{"formula": "potassium chlorite(201) slab", "sg": "Cmcm, no. 63", "xc": "DFT (r2SCAN)", "remark": "may be polar", "surface energy per unit area [J m⁻²]": 0.14}
{"formula": "Ga5Ag6(100) slab", "sg": "Cm, no. 8", "xc": "DFT (r2SCAN)", "surface energy per unit area [J m⁻²]": 0.68}
{"formula": "PdGa2", "sg": "Fm-3m", "case": "(111) surface", "xc": "DFT (r2SCAN)", "surface energy per unit area [J m⁻²]": 0.95}
{"formula": "Ti3SiC2", "sg": "P63/mmc", "case": "(20-21) surface", "xc": "DFT (r2SCAN)", "surface energy per unit area [J m⁻²]": 2.22}
{"formula": "YAu3Ga2", "sg": "Pnma", "case": "(111) surface", "xc": "DFT (r2SCAN)", "surface energy per unit area [J m⁻²]": 0.95}
{"formula": "cubic aluminum antimonide(211) slab", "xc": "r2SCAN+rVV10", "remark": "may be polar", "surface energy per unit area [J m⁻²]": 1.02}
{"formula": "ZnK2SiTe4(201) slab", "sg": "I-42m, no. 121", "xc": "DFT (r2SCAN)", "surface energy per unit area [J m⁻²]": 0.29}
{"formula": "Pd3BaP2(100) slab", "sg": "C2/m, no. 12", "xc": "DFT (r2SCAN)", "surface energy per unit area [J m⁻²]": 0.68}
{"formula": "ZnFe(001) slab", "sg": "P4/mmm, no. 123", "xc": "DFT (r2SCAN)", "surface energy per unit area [J m⁻²]": 1.96}
{"formula": "magnesium stannide(20-21) slab", "sg": "P-62m, no. 189", "xc": "DFT (r2SCAN)", "surface energy per unit area [J m⁻²]": 0.67}
{"formula": "YLa3O6(12-32) slab", "sg": "R-3, no. 148", "xc": "DFT (r2SCAN)", "surface energy per unit area [J m⁻²]": 1.08}
{"formula": "antiperovskite AlTi3N(100) slab", "xc": "DFT (r2SCAN)", "surface energy per unit area [J m⁻²]": 1.80}